[r2SCAN] Gd2AuGe6 in C2/m: magnetic moment per atom = 0.00 μB/atom
[r2SCAN] LiOsB in Fdd2: magnetic moment per atom = 0.00 μB/atom
[r²SCAN+rVV10] CsMnP in P4/nmm: magnetic moment per atom = 0.00 μB/atom
[r2SCAN] TbAuAs2 in Cmce (remark: 4f moments left out): magnetic moment per atom = 0.00 μB/atom
[r2SCAN] RaBaPb2O6 in Imm2: magnetic moment per atom = 0.00 μB/atom
[r²SCAN+rVV10] ZrTaSe in P4/nmm: magnetic moment per atom = 0.00 μB/atom
[PBE] EuSiN2 in P21/c: magnetic moment per atom = 1.75 μB/atom
[r²SCAN+U] MnAs2O7 in C2: magnetic moment per atom = 0.00 μB/atom
[LDA] ytterbium vanadate in F-43m: magnetic moment per atom = 0.17 μB/atom
[r²SCAN+rVV10] Sc2BrCl2 in C2/m: magnetic moment per atom = 0.00 μB/atom
[r2SCAN] ScPdGe in P-62m: magnetic moment per atom = 0.00 μB/atom
[r2SCAN] Pd6BeZn2Tl in P4/nmm: magnetic moment per atom = 0.00 μB/atom
[r2SCAN] EuCu2Si2 in I4/mmm: magnetic moment per atom = 0.00 μB/atom
[r2SCAN] RhOF in P42/m: magnetic moment per atom = 0.00 μB/atom
[r²SCAN+U] Cs3VBr2Cl3 in Cmcm: magnetic moment per atom = 0.00 μB/atom
[r²SCAN+rVV10] TbAgTe2 in P-421m (remark: 4f moments left out): magnetic moment per atom = 0.00 μB/atom
[PBE] CrFe2B2 in P4/mbm: magnetic moment per atom = 0.77 μB/atom
[r2SCAN] LiYb2ZnSn2 in P-6m2: magnetic moment per atom = 0.00 μB/atom
[r2SCAN] ordered Mg0.25Cd0.75S in Pmn21: magnetic moment per atom = 0.00 μB/atom
[HSE06] barium fluorotitanate in Fm-3m: magnetic moment per atom = 0.00 μB/atom
[r2SCAN] sodium metaniobate in Pna21: magnetic moment per atom = 0.00 μB/atom
[r2SCAN] RbPbO2 in R-3m: magnetic moment per atom = 0.07 μB/atom
[r²SCAN+rVV10] Rb5Nb4VO15 in Pm: magnetic moment per atom = 0.00 μB/atom
[rev-vdW-DF2] Tl2HgO2 in Pbam: magnetic moment per atom = 0.00 μB/atom